DFT results

* Ru(0001) (clean surface), reaction AlMe3 → AlMe2* + Me* (AlMe3 = trimethylaluminium) at a full inhibitor layer of aniline (bound by aniline → C6H6N* + ½ H2; 1.9 per nm²), 1.57 nm² of surface per supercell: optB88-vdW//r2SCAN+rVV10 (remark: not checked against measurements) reaction energy (from the separated reactants to the adsorbed products) -1.33 eV